DFT results

BiSb3Se4Te2, I on the Se site (site 4 of 4) in a sheet, site fraction 1/8 / GGA-PBEsol (remark: doubtful) / net spin magnetisation per cell: 0.277 μB / highest spin moment of any atom: 0.015 μB
YLaH6O6 in P-6, neutral H vacancy defect (site 2 of 2), supercell size: 28 atoms / r²SCAN / net spin magnetisation per cell: 1 μB / highest spin moment of any atom: 0.696 μB
ordered In0.75Al0.25P in R3m, Fe on the Al site, site fraction 1/4 / GGA-PBEsol (remark: doubtful: the moment doesn't fit the electron count, so bands are partly filled on this k-mesh) / net spin magnetisation per cell: 4.673 μB / highest spin moment of any atom: 3.185 μB
GaAl2N3 in I4/mmm, C on the N site (next to 2 Al and 4 Ga), site fraction 1/15 / DFT-LDA (remark: doubtful: the moment doesn't fit the electron count, so bands are partly filled on this k-mesh) / net spin magnetisation per cell: 0.848 μB / highest spin moment of any atom: 0.266 μB